Q: What does ωB97M-V//ωB97X-D3(BJ) give for gaseous CoF2(NH2) (name: amidodifluorocobalt)?
A: The ground-state 2S + 1 value is 5.